Calculated properties

With HSE, we obtain for a •Si≡C3 center with H added close to the interface of SiO$_2$ with (1$\bar{1}$00)-oriented 4H-SiC (0.4 Å on the 4H-SiC side of interface 2) (remark: one site in one model; a lower structure may be missing; the defect moves or rebonds away from this site; this method missed its lab check) a binding energy (positive if bound) relative to interstitial H 2.9 Å into the 4H-SiC (Fermi level at the VBM of 4H-SiC) of -0.31 eV.